compound & symmetry & case & method & result \\
\hline
Mg2RuSn & P63/mmc, No. 194 & - & DFT-PBEsol & elastic constant C33 128.5 GPa; elastic constant C44 31.82 GPa; Poisson's ratio (Hill average) 0.314; longitudinal speed of sound in a polycrystal 4.957 km/s; transverse speed of sound in a polycrystal 2.581 km/s; elastic Debye temperature 321.8 K \\
Al2NiSc & Cmcm, No. 63 & - & DFT-PBEsol & energy of formation -0.67 eV/atom \\
AlBrI2 & P-1, No. 2 & - & HSE06+BSE & binding energy of the lowest direct exciton 1.318 eV; energy of the lowest bright exciton 3.487 eV; refractive index at 589 nm with excitons 1.996 \\
AuNbScTi & P4mm, No. 99 & - & DFT-PBEsol & density of states within about 0.2 eV of the Fermi level 1.112 states/eV per atom; shear modulus (Hill average) 41.79 GPa; Young's modulus (Hill average) 112.7 GPa; elastic constant C11 151.2 GPa; elastic constant C12 117.5 GPa; elastic constant C13 100.4 GPa \\
CoTe & P63/mmc, No. 194 & - & r2SCAN+rVV10 & density of states within about 0.2 eV of the Fermi level 0.661 states/eV per atom; mean Fermi velocity 3.811 10⁵ m/s \\
WRh & Pmma & -1.2% biaxial strain in the (010) plane & DFT-r2SCAN & lattice constant a 4.372 Å; lattice constant b 2.762 Å; lattice constant c 4.763 Å; density 16.56 g/cm³; mean distance to the nearest neighbour 2.685 Å; shortest distance from Rh to its first shell of neighbours 2.685 Å \\
antiperovskite Sc3InN & Pm-3m & -3% uniaxial strain along [111] & DFT-r2SCAN & lowest optical phonon at the zone centre (negative if imaginary) 152.3 cm⁻¹ \\
Pd2Sc3Zn3 & P-62m, No. 189 & - & DFT (LDA) & density of states within about 0.2 eV of the Fermi level 0.660 states/eV per atom \\